{"formula": "Pt9Mn2Mg", "sg": "P4/mmm", "xc": "r²SCAN+SOC", "orbital moments (spins along c, Mn) [μB]": 0.022, "orbital moments (spins along a, Mn) [μB]": 0.023}
{"formula": "Pt3Mn2La", "sg": "P6/mmm", "xc": "r²SCAN+SOC", "orbital moments (spins along c, La) [μB]": -0.033, "orbital moments (spins along c, Mn) [μB]": 0.005, "orbital moments (spins along c, Pt) [μB]": 0.040, "orbital moments (spins along a, La) [μB]": -0.007, "orbital moments (spins along a, Mn) [μB]": 0.008}